Mo(C6H6)(CO)3 adsorbed on Mo(110) precovered with 11.4 O per nm², 1.75 nm² cell / optB88-vdW//rev-vdW-DF2 (remark: the same calculation in rev-vdW-DF2 missed its lab check on clean surfaces; the layer rearranges into a higher form than its reference, and a lower one may exist; it may split as it lands; the layer has a lower arrangement that the search missed) / change in adsorption energy from the clean surface (positive if weaker) 3.32 eV
atomic H adsorbed on Ru(0001) precovered with 7.5 CO per nm², 1.59 nm² cell / rev-vdW-DF2 (remark: this method missed its lab check on clean surfaces; the clean surface's cell may differ in width) / change in adsorption energy from the clean surface (positive if weaker) 0.11 eV